Compound & Space group & Theory & E_f [eV atom⁻¹] & experimental value \\
\hline
MgZn3S4 & P-4m2 & DFT-PBEsol & -1.0 & - \\
Co2C & Pnnm & optB86b-vdW & 0.0 & formation enthalpy = 16.8 kJ/mol, or 0.058 eV/atom (298 K) \\